Mg₂Br₃Cl in Cm was studied in RPBE+D3, where its average electron effective mass equals 0.34 m_e. Within PBE, GaAlSc₂O₆ in R3 is found to have an average electron effective mass of 2.62 m_e. Within BLYP, AlGa₂YN₄ in Cmm2 is found to have an average electron effective mass of 0.21 m_e. HfSn3S4Se4 in Pm was studied in PBE+D3(BJ), where its average electron effective mass equals 0.49 m_e. Within PBE+D3(BJ), a two-dimensional crystal of BiSbSTe₂ in R3m (2-layer) is found to have an average electron effective mass of 0.09 m_e. YInGa3Al3N8 in Pm was studied in optB88-vdW, where its average electron effective mass equals 0.23 m_e. Ga₂InScO₆ in P3̄m1 was studied in PBE, where its average electron effective mass equals 0.30 m_e. Li₄H₄SeSO₁₀ in P1 was studied in PBE+D3(BJ), where its average electron effective mass equals 1.19 m_e. Within PBE, TiHfSnSr₃O₉ in Amm2 (remark: doubtful) is found to have an average electron effective mass of 1.95 m_e. InAlO3 in C2/m was studied in AM05, where its average electron effective mass equals 0.24 m_e. A sheet of Bi2Sb2SeSTe4 in Cm (1 layer) was studied in PBE+D3(BJ), where its average electron effective mass equals 0.11 m_e. half-Heusler NiHfSi was studied in RPBE, where its average electron effective mass equals 0.63 m_e. Within PBE, InAlSc₄N₆ in Cm is found to have an average electron effective mass of 0.40 m_e. A sheet of Sb2Te3 in R-3m (2 layers) was studied in PBE+D3, where its average electron effective mass equals 0.09 m_e. Within PBE, Hf₃SSe₅ in Cm (remark: doubtful) is found to have an average electron effective mass of 0.48 m_e. Na₄KCs₃Se₄ in P4̄3m was studied in PBEsol+D3, where its average electron effective mass equals 0.28 m_e. A sheet of ZrNCl in R-3m (3 layers) was studied in PBE+D3(BJ), where its average electron effective mass equals 0.57 m_e. Within vdW-DF, SnTiPbBaO₆ in Imm2 (remark: doubtful) is found to have an average electron effective mass of 1.43 m_e. Within rev-vdW-DF2, a two-dimensional crystal of WSeTe in Pnnm (1 monolayer) (remark: doubtful) is found to have an average electron effective mass of 0.35 m_e. NbTaSc₂O₈ in Cm was studied in PBEsol, where its average electron effective mass equals 1.02 m_e. Sn₃Si₂GeC₆ in Cm was studied in PW91 (remark: doubtful), where its average electron effective mass equals 0.31 m_e. Within PBEsol, Mg4SnGeSi2N8 in P1 is found to have an average electron effective mass of 0.29 m_e. Within PBEsol, Zr₂HfSi₃N₈ in P1 is found to have an average electron effective mass of 1.05 m_e. Within LAK, ZnSn₃O₄ in Pmm2 is found to have an average electron effective mass of 0.46 m_e.